First-principles data

[r2SCAN+rVV10] Cs₂PbSn₂Te₄ (#12): E_form = -0.72 eV/atom
[SOGGA] SiBi₃O₇ (#173), neutral silicon vacancy, 44-atom cell: density of states N(E) averaged over approximately E_F ± 0.4 eV = 0.074 states/eV per atom
[vdW-DF2] NbCr₂Se₆ (#12), 2D slab, 1 layer: density of states N(E) averaged over approximately E_F ± 0.2 eV = 0.459 states/eV per atom, spin polarisation in the vicinity of the Fermi level = 67.75 %, highest spin moment of any atom = 2.638 μB
[r2SCAN] ordered BeHg₀.₅Zn₁.₅Te₃ (#8), bismuth on the tellurium site (site 6 of 6), 1 in 18: substitution energy E_sub = 2.08 eV